Relaxed structures from a DFT study of interstitial H near the interface of Hf0.5Zr0.5O2/SiO2 on Si(001)

They can include metastable forms and reference structures, such as a clean host or a free molecule. Learned potentials proposed many of the starting structures, and made any amorphous part.

A periodic cell (H9Hf34O260Si244Zr32, charge +1), relaxed in HSE06:
579
Lattice="10.8885 10.8885 0 -10.8885 10.8885 0 1.0861 -0.355 38.0228" pbc="T T T"
O -8.03 13.611 0.15
O -2.558 8.109 0.213
O 2.863 13.613 0.17
O -2.559 18.999 0.223
Si -1.419 9.266 0.273
Si -6.856 14.737 0.294
Si 4.035 14.741 0.318
Si -1.421 20.156 0.285
Si 1.601 1.724 0.422
Si 2.009 7.05 0.394
Si -6.771 9.392 0.437
Si 4.11 9.382 0.435
Si 1.604 12.615 0.442
Si 2.017 17.947 0.394
Si -3.674 6.97 0.51
Si -3.674 17.859 0.519
Si -1.703 3.574 0.627
Si -3.377 12.683 0.587
Si 7.514 12.688 0.596
Si -1.702 14.46 0.629
Si 0.25 8.151 1.558
Si -8.051 10.945 1.627
Si 2.839 10.939 1.633
Si 0.253 19.039 1.56
Si 3.034 5.457 1.729
Si -2.399 10.904 1.723
Si 8.487 10.906 1.731
Si -5.212 13.672 1.665
Si 5.68 13.67 1.679
Si 3.031 16.353 1.738
Si -2.567 5.386 1.813
Si -5.243 8.194 1.755
Si 5.642 8.192 1.758
Si -2.564 16.273 1.815
Si 0.111 2.761 1.859
Si 0.11 13.653 1.869
Si -1.093 6.796 3.005
Si -9.35 9.538 3.005
Si 1.536 9.535 3.008
Si -6.61 12.27 2.984
Si 4.279 12.265 2.99
Si -1.091 17.684 3.007
Si 1.567 4.156 3.074
Si -6.536 6.804 3.136
Si 4.35 6.799 3.134
Si -3.846 9.572 3.054
Si 7.039 9.571 3.058
Si 1.565 15.049 3.083
Si -1.095 1.295 3.199
Si -3.954 4.11 3.17
Si -1.098 12.181 3.199
Si -3.958 14.997 3.162
Si -2.529 2.711 4.442
Si 0.223 5.49 4.444
Si -7.967 8.196 4.389
Si -2.474 8.167 4.375
Si 2.92 8.191 4.39
Si -5.251 10.919 4.386
Si 5.639 10.917 4.393
Si -7.952 13.629 4.382
Si -2.534 13.599 4.437
Si 2.937 13.63 4.385
Si -2.474 19.055 4.376
Si -5.235 5.471 4.544
Si -10.621 10.84 4.499
Si 0.265 10.838 4.5
Si -5.236 16.357 4.541
Si 0.221 16.382 4.451
Si -1.146 4.094 5.775
Si 4.261 4.082 5.803
Si -3.822 6.84 5.807
Si 1.577 6.846 5.781
Si -6.595 9.549 5.761
Si -1.143 9.5 5.797
Si 4.294 9.544 5.763
Si -9.272 12.263 5.79
Si -3.9 12.257 5.778
Si 1.614 12.262 5.79
Si 6.993 12.255 5.782
Si -1.151 14.983 5.773
Si 4.262 14.973 5.806
Si -3.822 17.725 5.805
Si 1.578 17.741 5.782
Si -1.141 20.39 5.796
Si 0.225 2.732 7.131
Si 2.922 5.476 7.132
Si -5.219 8.198 7.135
Si 5.671 8.194 7.136
Si -2.518 10.893 7.107
Si 8.376 10.891 7.112
Si -5.244 13.619 7.139
Si 0.22 13.622 7.128
Si 5.649 13.622 7.141
Si 2.92 16.368 7.133
Si -2.485 5.453 7.164
Si 0.217 8.161 7.163
Si -7.927 10.91 7.161
Si 2.961 10.909 7.16
Si -2.487 16.34 7.165
Si 0.218 19.054 7.167
Si -1.16 1.368 8.473
Si -3.877 4.089 8.496
Si 1.575 4.119 8.484
Si -6.585 6.818 8.487
Si -1.134 6.812 8.534
Si 4.305 6.813 8.487
Si -9.307 9.536 8.5
Si 1.582 9.531 8.494
Si 7.041 9.549 8.494
Si -3.855 9.559 8.492
Si -6.565 12.269 8.524
Si -1.165 12.256 8.467
Si 4.325 12.27 8.521
Si -3.883 14.974 8.492
Si 1.568 15.011 8.48
Si -1.133 17.701 8.534
Si 2.964 2.789 9.834
Si 0.178 10.875 9.816
Si 11.068 10.878 9.828
Si -2.536 13.598 9.846
Si 2.961 13.683 9.823
Si -2.524 2.717 9.851
Si 0.229 5.449 9.876
Si 5.657 5.45 9.856
Si -5.23 5.456 9.853
Si -7.926 8.188 9.858
Si -2.513 8.194 9.862
Si 2.964 8.184 9.855
Si 8.379 8.183 9.873
Si -5.187 10.913 9.871
Si 5.71 10.913 9.861
Si 0.223 16.337 9.88
Si 1.572 1.389 11.072
Si 1.574 12.273 11.053
Si -1.18 4.098 11.186
Si -3.895 6.842 11.199
Si 1.599 6.825 11.215
Si 7 6.819 11.209
Si -6.525 9.536 11.204
Si -1.174 9.549 11.25
Si 4.375 9.532 11.19
Si -1.195 14.977 11.177
Si 1.597 17.715 11.215
Si 4.327 4.11 11.265
Si 9.717 9.546 11.26
Si -3.855 12.25 11.282
Si 7.041 12.251 11.273
Si 4.321 15.005 11.255
Si 0.192 2.669 12.434
Si -7.914 10.981 12.401
Si 2.992 10.987 12.375
Si 0.179 13.545 12.406
Si -2.522 5.508 12.534
Si 2.981 5.519 12.603
Si -5.199 8.179 12.642
Si 0.231 8.19 12.561
Si 5.698 8.176 12.63
Si 5.685 13.627 12.627
Si -2.538 16.353 12.557
Si 2.978 16.413 12.604
Si 0.227 19.065 12.572
Si -2.55 10.853 12.688
Si 8.342 10.859 12.69
Si -5.204 13.623 12.653
Si 1.548 4.057 13.717
Si -9.215 9.608 13.739
Si 1.693 9.617 13.707
Si 1.532 14.932 13.676
Si -3.858 4.164 13.94
Si -1.151 6.853 13.925
Si -6.606 12.214 13.927
Si -1.091 12.217 13.904
Si 4.295 12.214 13.911
Si 9.794 12.227 13.918
Si -1.152 17.703 13.917
Si -3.857 15.012 14.009
Si -6.625 6.916 14.071
Si 4.276 6.909 14.051
Si -3.876 9.489 14.15
Si 7.018 9.483 14.141
Si 0.056 5.216 15.049
Si 2.626 13.415 15.033
Si 0.055 16.065 15.044
Si 2.626 2.521 15.078
Si -2.162 3.033 15.108
Si 0.581 11.082 15.118
Si 0.563 0.19 15.153
Si -7.595 8.793 15.214
Si 3.297 8.776 15.179
Si -5.78 10.416 15.223
Si 5.108 10.408 15.209
Si -2.149 13.856 15.174
Si 5.879 5.748 15.322
Si -4.994 5.75 15.301
Si 8.247 7.843 15.452
Si -2.645 7.867 15.479
O 1.565 1.396 15.6
O -1.048 4.123 15.638
O 1.579 12.288 15.587
O -1.033 14.968 15.658
O -3.813 6.771 15.772
O 7.066 6.77 15.778
H 0.85 16.689 16.124
H 0.812 5.841 16.157
O 3.045 3.297 16.444
O 8.075 13.22 16.43
O 3.049 14.261 16.359
O 0.314 10.234 16.501
O -2.713 13.09 16.505
O 2.503 8.643 16.641
H -5.504 10.838 16.627
H 5.378 10.83 16.614
O 0.318 21.147 16.557
O 5.192 5.323 16.74
O -8.365 8.696 16.693
O 5.25 16.155 16.717
O -1.962 18.991 16.939
O -2.004 8.13 16.985
Si 1.291 9.355 17.466
Si 1.299 20.272 17.525
Si 2.583 14.295 17.902
Si 2.558 3.406 17.978
O -0.902 5.964 18.042
Si -2.998 13.569 18.019
Si 7.893 13.615 17.969
O -4.441 14.306 17.997
O -0.825 16.809 17.959
O 1.063 4.073 18.07
O 1.07 14.89 18.052
Si -1.101 7.561 18.216
O 0.356 8.251 18.181
O 6.45 14.323 18.162
Si -5.556 15.464 18.152
Si 5.33 15.495 18.17
Si -1.067 18.394 18.159
O 0.365 19.137 18.196
O -1.653 3.5 18.458
O 2.642 12.798 18.475
O -1.67 14.397 18.479
Si -0.398 4.542 18.642
O 1.955 10.269 18.619
O 3.815 15.096 18.618
Si -0.382 15.394 18.617
O 2.517 1.953 18.653
O 3.827 4.19 18.651
O -8.949 10.287 18.706
O 7.697 12.241 18.787
O -3.245 12.328 18.995
O 5.979 5.498 19.323
O -4.977 5.59 19.322
Si 2.039 11.662 19.424
Si -8.943 11.657 19.566
O -1.818 18.602 19.61
O -1.79 7.865 19.687
O 0.539 12.163 19.841
O 0.394 1.162 19.925
O 6.647 10.081 19.908
O -4.179 10.098 20.037
Si 7.493 11.429 20.129
O -0.192 4.734 20.225
O -0.165 15.618 20.198
Si -3.288 11.438 20.327
O -1.712 11.107 20.642
O 2.929 11.5 20.75
Si -4.531 5.228 20.84
O 8.936 11.176 20.79
Si -4.501 16.029 20.849
O -8.093 11.518 20.926
O -3.092 4.564 21.122
Si -0.408 11.916 21.105
H 6.122 13.011 21.144
Si -0.581 1.038 21.179
Hf 6.092 8.711 21.22
O -3.041 15.443 21.186
Si -1.59 18.841 21.2
Si -1.677 8.056 21.295
Hf -4.897 8.829 21.339
O 6.8 12.353 21.35
O 6.339 6.617 21.538
O -4.551 6.694 21.54
O -5.613 15.018 21.488
O 5.268 15.04 21.464
O -0.461 19.866 21.54
O 3.291 5.791 21.695
O -3.811 12.15 21.669
O 3.316 16.717 21.709
O -0.551 9.006 21.824
Zr -1.101 15.358 21.847
Zr -1.173 4.516 21.855
O 4.24 8.276 21.946
O -0.879 2.451 21.98
O -6.752 8.305 21.96
O 7.927 8.47 21.966
O -0.789 13.285 21.956
O -1.575 6.62 22.093
O 1.659 7.83 22.135
O -3.049 8.591 22.082
O -1.447 17.466 22.101
O 2.82 3.192 22.226
Si 3.889 4.385 22.246
O 2.771 14.136 22.161
Si 3.868 15.294 22.232
O 1.551 18.59 22.213
O 0.446 11.249 22.332
Si 3.081 7.221 22.394
O 10.973 11.189 22.448
Si 3.027 18.121 22.433
O 5.853 10.054 22.622
O -5.451 10.291 22.622
Hf 2.947 12.022 22.649
Hf -7.807 11.974 22.827
O 4.792 12.531 23.115
O 0.389 4.851 23.188
Zr 0.799 9.289 23.207
O 0.415 15.702 23.217
Zr 0.677 20.134 23.156
O -8.333 10 23.323
Zr -3.262 17.478 23.327
Zr -3.312 6.689 23.387
O 2.76 10.074 23.399
Hf -4.313 11.785 23.562
Hf 6.49 11.766 23.594
O -6.026 12.832 23.605
O 1.534 1.862 23.776
O 3.843 4.615 23.898
O -4.461 5.08 23.862
O 1.587 12.837 23.873
O 3.855 15.502 23.89
O -4.405 15.888 23.881
O -2.055 4.904 23.976
Hf -0.42 12.515 24.021
O 8.304 12.841 24.016
O -2.017 15.764 23.97
Hf -0.5 1.583 24.053
O 3.388 7.212 24.054
O 5.937 7.576 24.133
O -5.014 7.671 24.111
Zr 4.563 9.143 24.071
O -2.465 12.889 24.05
O 3.336 18.133 24.106
Hf 1.831 3.869 24.228
Zr -6.463 9.258 24.175
Hf 1.874 14.789 24.294
O 0.622 7.86 24.693
O 0.552 18.758 24.715
Zr -0.466 6.057 24.797
O -2.148 7.477 24.841
O -0.21 10.693 24.785
O 10.587 10.663 24.829
Zr -0.475 16.929 24.796
O -2.181 18.311 24.824
O -4.684 10.21 24.957
O 6.109 10.288 25.023
Zr 7.424 14.565 25.042
Hf 5.06 5.914 25.053
O -7.223 11.254 25.118
Zr -3.366 14.512 25.093
Hf 5.014 16.894 25.059
O 0.085 3.13 25.318
O 3.641 11.64 25.449
O 6.266 12.805 25.372
O 0.063 14.025 25.364
O 1.399 5.527 25.495
O 1.367 16.441 25.534
O -4.324 12.611 25.561
Zr -6.363 13.105 25.767
O 2.69 3.038 25.944
O 3.695 8.861 25.958
O -5.311 14.925 26.002
O 5.558 15.091 26.033
Hf 2.179 7.364 26.06
O -7.216 8.822 26.084
O 2.652 14.08 26.071
Hf 2.114 18.277 26.069
Zr 4.491 13.281 26.331
O -4.176 6.318 26.381
O 6.698 6.269 26.406
O 3.781 6.105 26.576
O 8.574 9.715 26.597
O -2.264 9.782 26.585
O 3.723 17.01 26.592
O -1.096 6.017 26.667
O -1.11 16.911 26.685
Hf 8.301 7.554 26.85
Zr -4.067 10.644 26.827
O 1.43 0.805 26.928
O -2.951 3.714 26.945
Hf -2.582 7.601 26.853
O 1.266 9.149 26.925
Hf -0.349 10.487 26.859
Zr 3.024 10.516 26.946
Hf 10.471 10.456 26.862
Zr 6.736 10.553 26.921
O 1.222 20.04 26.949
Zr -7.897 10.512 26.986
O 1.427 11.717 27.03
O -2.911 14.651 26.995
O -0.972 1.499 27.094
O -0.983 12.386 27.13
Hf 0.914 2.742 27.22
Hf 0.898 13.651 27.261
O -6.199 11.799 27.392
O -4.36 8.804 27.635
O 4.843 11.584 27.591
O 6.476 8.763 27.701
Zr 6.477 15.792 27.931
Zr -4.404 15.812 27.975
O 1.9 6.904 28.095
O -0.939 7.926 28.128
O 1.844 17.815 28.132
O -3.637 12.045 28.243
O 7.336 11.974 28.228
O -0.965 18.818 28.152
O -0.522 3.939 28.262
O 4.984 14.198 28.272
O -0.519 14.834 28.309
O 2.234 3.779 28.392
Hf -2.036 13.407 28.482
Hf 8.864 13.412 28.462
O -5.995 14.55 28.525
O 2.256 14.682 28.464
Zr 3.332 5.489 28.567
O -2.881 6.15 28.593
Zr 3.244 16.451 28.582
O -2.886 17.065 28.63
Hf -0.943 5.881 28.838
O -5.714 6.324 28.911
O -0.279 10.342 28.944
Hf -0.958 16.768 28.875
O 5.191 6.382 28.954
O -8.168 9.727 28.96
O 2.794 9.689 28.962
O 10.568 10.365 28.951
Zr 0.829 8.531 29.054
Zr 0.765 19.443 29.084
Zr -5.298 12.79 29.275
O 0.897 1.889 29.44
Zr 5.681 12.593 29.394
Hf -5.127 8.303 29.459
O 0.906 12.785 29.495
O 7.271 14.335 29.493
O -3.609 14.365 29.498
Hf 5.754 8.282 29.551
O -5.501 10.428 29.677
O 5.451 10.451 29.882
O -7.159 12.386 29.965
O 3.742 12.364 29.998
O 0.193 6.949 30.194
O 0.177 17.834 30.223
Hf 2.349 2.968 30.287
O 9.236 12.775 30.349
Hf 2.375 13.84 30.335
O 2.882 5.104 30.447
O -1.651 12.767 30.359
O -3.533 8.196 30.465
O 7.371 8.162 30.518
O 2.974 15.977 30.479
Hf 3.567 10.341 30.63
Hf -7.281 10.354 30.586
Zr -0.011 11.385 30.677
Zr 10.868 11.402 30.683
O -1.342 4.674 30.825
O -1.35 15.569 30.851
O 4.379 8.445 31.009
O -6.49 8.453 30.954
O 0.926 9.373 30.971
O 0.851 20.27 30.99
O -5.049 13.394 31.335
O 5.829 13.417 31.374
Zr -2.979 14.147 31.51
Zr 7.914 14.16 31.505
O 1.96 0.866 31.679
O 1.052 3.691 31.737
O 1.975 11.747 31.715
O 1.06 14.612 31.738
Si -0.309 4.508 32.047
Si -3.174 8.424 32.023
O 3.503 3.386 32.141
Si 7.718 8.412 32.074
Si -0.311 15.407 32.067
O -3.808 4.968 32.179
Hf 0.284 7.873 32.232
O 3.484 14.255 32.203
O -3.818 15.844 32.19
O -1.707 7.877 32.262
O -1.711 18.744 32.327
Hf 0.274 18.764 32.261
O 2.398 7.216 32.377
O -3.415 9.975 32.38
O 7.486 9.968 32.407
O -1.007 11.014 32.385
O 9.882 11.039 32.397
O 2.398 18.112 32.355
Zr 2.512 5.188 32.569
Si -6.065 13.494 32.608
Zr 2.515 16.084 32.579
O 0.341 5.823 32.701
O -3.082 12.61 32.728
O 7.8 12.613 32.715
Si 4.823 13.496 32.654
O 0.341 16.717 32.732
O 3.221 9.846 32.804
O -7.666 9.851 32.754
O -4.37 7.622 32.865
O 6.51 7.617 32.908
Hf -6.824 7.967 33.049
Si -2.483 11.149 33.023
Si 8.406 11.159 33.033
O -6.63 12.014 32.98
O 4.273 12.012 33.034
O 4.742 5.968 33.074
Hf 4.06 7.959 33.088
Si -8.138 11.372 33.069
Si 2.763 11.372 33.111
O 4.747 16.867 33.059
O -1.115 3.605 33.163
Si -4.497 5.972 33.206
Si 6.387 5.959 33.223
O -1.102 14.488 33.177
O -5.463 14.209 33.941
O 0.298 8.717 34.022
O 5.431 14.227 33.974
O 0.302 19.623 34.042
O 1.931 0.781 34.39
O 1.932 11.673 34.423
O 2.433 5.23 34.519
O 2.453 16.134 34.525
O -3.691 5.858 34.612
O -2.647 10.961 34.64
O 8.239 10.977 34.649
O -3.683 16.728 34.624
Si -0.896 3.444 34.825
Si -0.89 14.328 34.838
O 3.411 7.637 34.933
O 3.425 18.546 34.904
O 0.625 2.879 35.165
O 0.633 13.775 35.184
O -1.626 7.471 35.339
O -2.083 13.389 35.344
O 8.797 13.404 35.342
O 3.484 2.537 35.417
O -1.249 4.916 35.377
O 3.486 13.437 35.445
O -1.246 15.796 35.396
O -1.613 18.351 35.354
Si 1.959 1.945 35.532
Si -0.135 8.15 35.46
Si -5.78 13.688 35.471
Si 5.11 13.701 35.5
Si 2.461 17.388 35.548
Si -0.129 19.043 35.475
Si -2.393 6.067 35.579
Si 2.438 6.476 35.553
O -4.684 12.473 35.61
O 6.202 12.482 35.634
Si 1.963 12.842 35.558
Si -2.387 16.949 35.591
Si -3.076 12.14 35.659
Si 7.811 12.152 35.67
O 0.932 6.995 35.827
O 0.954 17.9 35.834
O -0.08 9.231 36.698
O -5.455 14.695 36.711
O 5.438 14.705 36.738
O -0.081 20.124 36.712
O 1.88 1.254 36.993
O 2.864 5.908 37.01
O 1.88 12.149 37.016
O 2.892 16.816 37.002
O -3.008 6.001 37.076
O -3.01 16.891 37.085
H -5.04 9.606 37.246
H 5.839 9.598 37.244
O -2.734 11.691 37.16
O 8.163 11.7 37.166
H -0.149 3.636 37.313
H -0.14 14.527 37.319
O -6.772 7.908 37.99
O 4.112 7.895 37.985
